First-principles data

We ran transition-state theory on HSE06-D3(BJ)//r²SCAN+rVV10 on the reaction [C6H6N]* + HfCp2Cl2 → Cl* + [C6H6N]Hf(C5H5)2Cl (HfCp2Cl2 = dichlorobis(cyclopentadienyl)hafnium) at a full inhibitor layer of aniline (bound by aniline + OH* → C6H6N* + H2O; 4.2 per nm²) on amorphous HfO2 with 6.7 OH per nm² (1.19 nm² cell, gas at 10 Pa) (remark: not checked against measurements; one patch of a glass that a learned potential made; with estimated vibrations) and found that its log10 of the net rate per site in s⁻¹, ignoring competing reactions (150 °C) is -18.5, its log10 of the net rate per site in s⁻¹, ignoring competing reactions (250 °C) is -15.1 and its log10 of the net rate per site in s⁻¹, ignoring competing reactions (350 °C) is -12.7.

We ran transition-state theory on optB88-vdW//r²SCAN+rVV10 on the reaction N-H* + Ru(EtCp)(dmpd) → N-Ru(EtCp)* + Hdmpd (Ru(EtCp)(dmpd) = (2,4-dimethylpentadienyl)(ethylcyclopentadienyl)ruthenium) at a full inhibitor layer of acetylacetone (enol) (bound by Hacac + NH2* → C5H7O2* + NH3; 3.4 per nm²) on amorphous Si3N4 with 4.3 NH2 and 4.3 NH per nm² (1.16 nm² cell, gas at 10 Pa) (remark: not checked against measurements; from a constrained structure, not a true saddle; its edge-sharing tetrahedra may be unusually reactive; one patch of a glass that a learned potential made; other bonds change too; the final products' energy is unknown; the slab has a lower form; with estimated vibrations) and found that its log10 of the net rate per site in s⁻¹, ignoring competing reactions (150 °C) is -60.1, its log10 of the net rate per site in s⁻¹, ignoring competing reactions (250 °C) is -48.8 and its log10 of the net rate per site in s⁻¹, ignoring competing reactions (350 °C) is -41.1.